formula & system & theory & remark & result \\
\hline
gas-phase reaction Ge(hmds)2 + NH3 → Ge(NH2)(hmds) + SiMe3(NHSiMe3) & hmds: bis(trimethylsilyl)amido & r2SCAN-D4//PBE0-D3(BJ) & not checked against measurements & reaction enthalpy at 298 K -14.0 kJ/mol \\
gas-phase protolysis Co(tmeda)Cl2 + CH3OH → Co(tmeda)(CH3O)Cl + HCl & tmeda: tetramethylethylenediamine & PW6B95-D3(BJ)//ωB97X-D3(BJ) & the same calculation in ωB97M-V missed its lab check on transition metals' reaction enthalpies & reaction enthalpy at 298 K 95.6 kJ/mol \\
gas-phase reaction B(nPr)3 → BH(nPr)2 + propene & - & PBE0-D3(BJ) & not checked against measurements & reaction enthalpy at 298 K 133.6 kJ/mol; reaction entropy at 298 K and 1 bar 185 J/(mol K) \\
the gas-phase reaction ScBr3 → ScBr2 + Br & - & optB88-vdW//PBE0-D3(BJ) & not checked against measurements & reaction enthalpy at 298 K 426.8 kJ/mol \\
ZnCl$_2$ + SiHCl$_3$ → Zn(SiCl$_3$)Cl + HCl (silylation, gas phase) & - & PBE0-D3(BJ)//ωB97X-D3(BJ) & not checked against measurements & reaction enthalpy at 298 K 80.8 kJ/mol \\
gas-phase reaction SiH2(NMe2)2 + H2O → SiH2(NMe2)(OH) + HNMe2 & - & ωB97M-V//PBE0-D3(BJ) & not checked against measurements & reaction enthalpy at 298 K -36.6 kJ/mol; Gibbs energy of reaction at 298 K and 1 bar -45 kJ/mol; Gibbs energy of reaction at 500 K and 1 bar -52 kJ/mol; Gibbs energy of reaction at 700 K and 1 bar -58 kJ/mol \\
gas-phase reaction Zr(OtBu)4 + HF → ZrF(OtBu)3 + tBuOH & - & r2SCAN-D4//PBE0-D3(BJ) & not checked against measurements & reaction enthalpy at 298 K -48.3 kJ/mol \\
Hf(CH$_3$O)$_4$ + Si$_2$H$_6$ → Hf(CH$_3$O)$_3$(SiH$_3$) + SiH$_3$OCH$_3$ (silylation, gas phase) & - & ωB97M-V//ωB97X-D3(BJ) & not checked against measurements & reaction enthalpy at 298 K 65.7 kJ/mol; Gibbs energy of reaction at 100 °C and 1 bar 56.4 kJ/mol; Gibbs energy of reaction at 200 °C and 1 bar 53.4 kJ/mol; Gibbs energy of reaction at 300 °C and 1 bar 50.3 kJ/mol; Gibbs energy of reaction at 400 °C and 1 bar 47.2 kJ/mol \\
gas-phase reaction SiF2(CH3)2 → SiF2CH2 + CH4 & - & rev-vdW-DF2//PBE0-D3(BJ) & not checked against measurements & reaction enthalpy at 298 K 265.7 kJ/mol \\
the gas-phase reaction BiH3 + H2O → BiH2(OH) + H2 & - & PBE0-D3(BJ) & not checked against measurements & reaction enthalpy at 298 K 30.9 kJ/mol; reaction entropy at 298 K and 1 bar -15 J/(mol K) \\
SiH$_2$Cl$_2$ + Al(CH$_3$)$_3$ → SiH$_2$ClCH$_3$ + Al(CH$_3$)$_2$Cl (gas-phase ligand exchange) & - & r2SCAN-D4//ωB97X-D3(BJ) & not checked against measurements & reaction enthalpy at 298 K -88.0 kJ/mol \\
gas-phase reaction TaCp(CO)4 → Ta(CO)4 + Cp & - & ωB97M-V//PBE0-D3(BJ) & not checked against measurements & reaction enthalpy at 298 K 525.0 kJ/mol \\
the gas-phase reaction Al(N(CH3)2)2(CH3) → AlH(N(CH3)2)(CH3) + CH3NCH2 & - & rev-vdW-DF2//PBE0-D3(BJ) & the same calculation in ωB97M-V missed its lab check & reaction enthalpy at 298 K 154.6 kJ/mol \\
gas-phase reaction PH2(tBu) + H2O → PH2(OH) + isobutane & - & ωB97M-V//PBE0-D3(BJ) & not checked against measurements & reaction enthalpy at 298 K -7.6 kJ/mol; Gibbs energy of reaction at 298 K and 1 bar -12 kJ/mol; Gibbs energy of reaction at 500 K and 1 bar -14 kJ/mol; Gibbs energy of reaction at 700 K and 1 bar -15 kJ/mol \\
the gas-phase oxidative addition Mo(CO)5 + CH3CH2I → Mo(C2H5)I(CO)5 & - & PW6B95-D3(BJ)//ωB97X-D3(BJ) & the same calculation in ωB97M-V missed its lab check on transition metals' reaction enthalpies; a species has a lower, rearranged form & reaction enthalpy at 298 K -35.7 kJ/mol \\
gas-phase protolysis WH2Cp2 + CH3OH → WH(CH3O)Cp2 + H2 & - & r2SCAN-D4//ωB97X-D3(BJ) & the same calculation in ωB97M-V missed its lab check on transition metals' reaction enthalpies & reaction enthalpy at 298 K 0.9 kJ/mol \\
gas-phase reaction EtCpH → cyclo[C(CH2)CH2CHCHCH] + CH3 & EtCpH: 1-ethylcyclopentadiene & ωB97M-V//PBE0-D3(BJ) & - & reaction enthalpy at 298 K 293.3 kJ/mol \\
gas-phase reaction WF6 + Si(OOH)(OSiH3)3 → W(OOSi(OSiH3)3)F5 + HF & second reactant: a molecular model of a hydroperoxide; surface modeled: silica & PBE0-D3(BJ)//ωB97X-D3(BJ) & not checked against measurements & reaction enthalpy at 298 K 20.5 kJ/mol \\
gas-phase reaction AlH2(MeCp) → AlH + cyclo[C(CH3)CHCH2CHCH] & - & r2SCAN+rVV10//PBE0-D3(BJ) & not checked against measurements & reaction enthalpy at 298 K 233.3 kJ/mol \\
the gas-phase reaction Hf(N(CH3)2)3Cp + cyclo[NHSiH2NHSiH2] → Hf(cyclo[NSiH2NHSiH2])(N(CH3)2)2Cp + HN(CH3)2 & second reactant: a molecular model of a silazane ring of two Si; surface modeled: silicon nitride & PBE0-D3(BJ)//ωB97X-D3(BJ) & not checked against measurements; a structure keeps a stray imaginary mode & reaction enthalpy at 298 K -41.4 kJ/mol \\
the gas-phase reaction Si(CH3)3(N(CH3)2) → Si(CH3)3(N(CH2)(CH3)) + H & - & rev-vdW-DF2//PBE0-D3(BJ) & not checked against measurements & reaction enthalpy at 298 K 369.6 kJ/mol \\
the gas-phase reaction HfCl4 + C6H5OH → Hf(OC6H5)Cl3 + HCl & second reactant: a molecular model of a phenolic hydroxyl; surface modeled: an oxidised carbon mask, or a resist & PW6B95-D3(BJ)//ωB97X-D3(BJ) & not checked against measurements & reaction enthalpy at 298 K 2.0 kJ/mol \\
gas-phase reaction Rh(EtCp)(chd) → Rh(cyclo[CH2CHCHCHCHCH]) + EtCpH & EtCpH: 1-ethylcyclopentadiene, chd: 1,3-cyclohexadiene & optB88-vdW//PBE0-D3(BJ) & not checked against measurements; a ground state's spin is unsure & reaction enthalpy at 298 K 328.0 kJ/mol \\
gas-phase reaction Al(CH2CHCH2)(C2H5)2 → Al(CH2CHCH2)(C2H5) + C2H5 & - & optB88-vdW//PBE0-D3(BJ) & not checked against measurements & reaction enthalpy at 298 K 284.7 kJ/mol \\
NbCl$_5$ + SiH$_2$I$_2$ → NbCl$_4$I + SiH$_2$ClI (gas-phase ligand exchange) & - & ωB97M-V//ωB97X-D3(BJ) & not checked against measurements & reaction enthalpy at 298 K -5.1 kJ/mol; Gibbs energy of reaction at 100 °C and 1 bar -10.5 kJ/mol; Gibbs energy of reaction at 200 °C and 1 bar -11.9 kJ/mol; Gibbs energy of reaction at 300 °C and 1 bar -13.3 kJ/mol; Gibbs energy of reaction at 400 °C and 1 bar -14.7 kJ/mol \\
the gas-phase reaction HfCl4 + HOSiH2OSiH2OH → Hf(OSiH2OSiH2OH)Cl3 + HCl & second reactant: a molecular model of a pair of neighbouring silanols; surface modeled: silica & r2SCAN-D4//ωB97X-D3(BJ) & not checked against measurements; the new group bends back onto the metal, which a surface may not allow & reaction enthalpy at 298 K -50.0 kJ/mol \\
gas-phase reaction Al(dmap)I2 → Al(CH3NCH2CH(CH3)O)I2 + CH3 & dmap: 1-dimethylamino-2-propoxide & optB88-vdW//PBE0-D3(BJ) & not checked against measurements & reaction enthalpy at 298 K 292.3 kJ/mol \\
gas-phase reaction Al(hfac)I2 → AlI2 + hfac & hfac: hexafluoroacetylacetonate & rev-vdW-DF2//PBE0-D3(BJ) & not checked against measurements & reaction enthalpy at 298 K 521.0 kJ/mol \\
the gas-phase reaction Al(EtCp)(CH3)2 → Al(CH3)3 + cyclo[C(CH2)CHCHCHCH] & - & ωB97M-V//PBE0-D3(BJ) in PySCF & not checked against measurements & reaction enthalpy at 298 K 159.1 kJ/mol \\
gas-phase reaction ZnMe(NEtMe) → ZnMe(NHMe) + C2H4 & - & CCSD(T)//PBE0-D3(BJ) & not checked against measurements & reaction enthalpy at 298 K 82.2 kJ/mol \\
gas-phase reaction Ti(OEt)4 → TiH(OEt)3 + MeCHO & - & PBE0-D3(BJ) & not checked against measurements & reaction enthalpy at 298 K 215.9 kJ/mol; reaction entropy at 298 K and 1 bar 173 J/(mol K) \\
gas-phase reaction cyclo[C(CCH)CHCHCHCHCH] → cyclo[C(CCH)CHCCCHCH] + H2 & - & CCSD(T)//PBE0-D3(BJ) & not checked against measurements & reaction enthalpy at 298 K 381.7 kJ/mol \\